Formula	Symmetry	System	Method	Remark	Result
SrH2	Fm-3m	-	DFT (PBE)	without LO-TO splitting	highest Γ-point phonon frequency 845 cm-1
La2Cu2Ag	P4/mbm	-	DFT (PBE)	-	enthalpy of formation -0.22 eV per atom
SbSeI	Pnma	-	PBEsol+D3(BJ)	-	electron effective mass m* 0.24 m₀
Ba2Bi2Zn	Ibam	(010)-plane biaxial strain: +3%, cell clamped out of plane	DFT (PBE)	-	nearest-neighbor distance averaged over all atoms 3.144 Å; minimum first-shell distance around Zn 2.931 Å; first-shell Zn bond distance (max.) 2.931 Å